the gas-phase reaction Al(CH3CH(CH2)CH3)2(CH3) → AlH(CH3CH(CH2)CH3)(CH3) + CH3C(CH2)CH3; RPBE//PBE0-D3(BJ) (remark: the same calculation in ωB97M-V missed its lab check); ΔH_298K of reaction 64.5 kJ/mol